Q: What does GW (G₀W₀@r²SCAN) give for Sr<sub>2</sub>LaNbO<sub>6</sub> (C2/m, #12)?
A: The calculated smallest direct gap is 5.086 eV.

Q: What does HSE give for Y<sub>6</sub>FeO<sub>12</sub> (R-3, #148)?
A: The largest spin moment on one atom is 3.076 μB.